At the DFT (PBE) level, tetragonal Si2CGe (space group P-4m2) (-1% biaxial strain in the (001) plane, indexed on the ordered cell) shows a N(E) within ~0.4 eV of E_F of 0.192 states/eV per atom.
According to DFT (PBEsol), tetragonal Ti3MoCo8 intermetallic (space group P-4m2) has a cell length a of 4.639 Å, a length of lattice vector c of 6.564 Å, a density ρ of 8.359 g cm⁻³, an average nearest-neighbor distance ⟨d_NN⟩ of 2.439 Å and a mean interatomic distance between molybdenum and its 16 nearest neighbouring atoms of 2.743 Å.
According to DFT (PBE), the (100) surface of CoFe (space group C2/m) (4.2 Å film) has an electron work function of 3.9 eV.
According to DFT (r2SCAN), Ga5AlSbAs5 (space group P2) has a ΔH_f of -0.4 eV/atom.
At the DFT (PBE) level, rock-salt HfN(110) surface (film thickness 19.3 Å) shows a surface formation energy of 2.6 J/m^2.
According to LAK, a neutral Al_Ir center in CsCl-type IrAl (calculated in a cell of 32 atoms) (remark: doubtful) has a N(E) within ~0.4 eV of E_F of 0.203 states/eV per atom.
Experiment gives bulk MgTe (β, wurtzite, P63mc) a band gap of 3.49 eV (direct). According to hybrid DFT (HSE06), wurtzite MgTe(11-20) surface (film thickness 6.8 Å) has a theoretical bandgap energy of 3.5 eV.
According to PBE+D3(BJ), a neutral V_Se center (site 2 of 6) in triclinic ordered In0.5Ga0.5AlSe3 (space group P1) (relative to the pure elements, supercell of 30 atoms) (remark: doubtful: it includes the strain energy of another functional's geometry) has an energy of formation of 1.5 eV.